Computed values

| compound | space group | system | theory | result |
|---|---|---|---|---|
| AgAuTa | - | slab cut parallel to the (110) plane, about 8 Å thick, with magnesium in place of the outermost silver | r2SCAN | density of states within about 0.2 eV of the Fermi level 0.446 states/eV per atom |
| Co2Ga4IrNi (10-10) | R-3m | slab thickness = 3.6 Å | HSE06 | density of states within about 0.2 eV of the Fermi level 0.354 states/eV per atom; spin polarisation near the Fermi level 8.91 %; largest spin moment on one atom 2.022 μB |